First-principles data

Q: What does r²SCAN-D4//ωB97X-D3(BJ) give for the reaction SiBrI3(g) → SiI3(g) + Br(g) (remark: not checked against measurements)?
A: The energy required to break the bond at T = 0 K is 3.46 eV.

Q: What does DFT (r2SCAN) give for interstitial I in Ir (Fm-3m) (most stable site, I next to 6 Ir)?
A: The I Bader charge is 0.88 e and the V_Bader(I) is 12.9 Å³.

Q: What does transition-state theory on rev-vdW-DF2//r²SCAN+rVV10 give for the reaction [C4H10N]* + HfCp(NMe2)3 → NMe2* + [C4H10N]Hf(C5H5)(NMe2)2 (HfCp(NMe2)3 = (cyclopentadienyl)tris(dimethylamido)hafnium) at a full inhibitor layer of butylamine (bound by BuNH2 → C4H10N* + ½ H2; 6.1 per nm²) on clean Cu(111) surface (lateral cell area 1.48 nm², under 10 Pa of gas) (remark: not checked against measurements; a surface atom is drawn up, over an unknown barrier; an inhibitor lifts off the surface, over an unknown barrier; from a constrained structure, not a true saddle; with estimated vibrations)?
A: The Arrhenius Ea of the reaction from the adsorbed state at 250 °C is 2.71 eV, the lg(k/s⁻¹) for the reaction starting from the adsorbed state, 250 °C is -13.3 and the log10 γ (γ = reaction probability per collision) at 250 °C is -29.5.

Task: estimate the HSE06 on r²SCAN geometries result for an O atom (bonded to 2 In and 2 Ga; 2.93 Å from the defect) at an O vacancy holding one H (charge +1; as H on metal; the missing O was bonded to 2 Ga and 1 Zn; nearest metals Ga at 1.8 Å, Zn at 2.0 Å, Ga at 2.8 Å, Zn at 3.2 Å and In at 3.3 Å) in am-InGaZnO4 (remark: such values missed their lab check; a learned potential made the glass).
Answer: ¹⁷O QCC (C_Q) 5.00 MHz